First-principles data

r²SCAN on r²SCAN+rVV10 geometries run on α-cristobalite SiO2(101) with 4.9 single silanols per nm², V atom (in C3H8O3V; bonded to 3 O, and to O of the surface) of the adsorbed product of the step O-VO(OiPr)2* + H2O → O-VO(OH)(OiPr)* + iPrOH (earlier: VO(OiPr)3 binds at O-H and loses OiPr as iPrOH), coverage 0.61 per nm² (remark: the product may have lower forms) finished: Bader effective charge of vanadium in the ground state = 2.21 e
r²SCAN+rVV10 run on V/1T-TiS2 monolayer with one upper-face S monovacancy (one V atom, no substrate), adsorption geometry, approach from the underside finished: q_Bader(V) = 1.26 e, Hirshfeld atomic spin moment, V = 2.61 Bohr magnetons, total spin magnetic moment = 1.01 Bohr magnetons, shortest V–S interatomic distance = 2.30 Å
DFT (r2SCAN) run on cubic AlSc [#221], vanadium diffusion via vacancies, substituting for Al, as a complex with a vacant Al site finished: Bader charge on V in the most stable configuration = -0.45 e, V magnetic moment in the lowest-energy configuration = 2.43 Bohr magnetons, ΔV_rel (ground state) = -1.6 Å³, minimum V-Sc distance in the ground state = 2.90 Å, minimum V-Al distance in the ground state = 3.29 Å